DFT results

| formula | case | theory | remark | energy of the non-flat (heaped or upright) geometry referenced to the flat-lying geometry [eV] |
|---|---|---|---|---|
| a 2-atom Ni cluster on α-cristobalite SiO2(101) with 2.4 OSiMe3 and 2.4 OH per nm² | unreacted with the surface | HSE06+D3(BJ)//r2SCAN+rVV10 | the same calculation in r2SCAN+rVV10 missed its lab check; an atom lies within the surface; rests on an intact structure that is metastable against reacting with the surface | 0.25 |
| a 2-atom Zn cluster on monolayer 1T-PtSe2 | unreacted with the surface | HSE06+D3(BJ)//r2SCAN+rVV10 | the same calculation in r2SCAN+rVV10 missed its lab check | 0.32 |
| Au_5 cluster supported on bare rutile TiO2(110) | unreacted with the surface | GGA-PBEsol | the same calculation in r2SCAN+rVV10 missed its lab check; depends on the slab's thickness | 0.05 |